DFT results

| Compound | System | Functional | Remark | Q_Bader of Mo (ground state) [e] | Mo Bader charge (core-hole state, incl. hole charge) [e] |
|---|---|---|---|---|---|
| bare (110)-oriented molybdenum surface | surface Mo atom (bonded to 10 Mo, and to N of the adsorbate; 0.1 Å above the adsorbate-free surface's top heavy atom) beside intact adsorbed NF3, coverage 0.89 per nm² | r2SCAN on r2SCAN+rVV10 geometries | at best metastable, as a reacted form is lower | 0.09 | -0.34 |